Computed values

According to PET-OMAD-S (machine-learned potential), trigonal Ca2PbTe3 (No. 164) has a shear modulus (Hill average) of 22.48 GPa, a Young's modulus (Hill average) of 55.98 GPa, an elastic constant C11 of 64.39 GPa, an elastic constant C12 of 17.85 GPa, an elastic constant C13 of 27.03 GPa and an elastic constant C33 of 56.45 GPa.